Calculated properties

| compound | case | functional | remark | result |
|---|---|---|---|---|
| amorphous InGaZnO4 | Ga atom (bonded to 4 O; 3.01 Å from the defect) at an O vacancy (charge +2; the missing O was bonded to 2 Ga and 1 Zn; nearest metals Ga at 2.3 Å, Zn at 2.6 Å, Ga at 3.0 Å, Ga at 3.4 Å and Zn at 3.4 Å) | r2SCAN | such values missed their lab check; a learned potential made the glass; the sign means little, as η is near 1 | ⁷¹Ga quadrupolar coupling constant C_Q 15.8 MHz; asymmetry parameter η of the electric field gradient tensor 0.93 |
| amorphous SiO2 with 4.1 OH per 100 Å² of surface | reaction O-H* + Ru(C6H6)(chd) → O-Ru(chd)(C6H6·H)* (Ru(C6H6)(chd) = (benzene)(1,3-cyclohexadiene)ruthenium), 1.45 nm² supercell | ωB97M-V//r²SCAN+rVV10 | r2SCAN+rVV10 missed its lab check on barriers; a lower path may exist; one patch of a glass that a learned potential made; the slab has a lower form | ΔE‡ (from the adsorbed state) 2.31 eV; energy of the transition state with respect to the separated reactants 1.15 eV |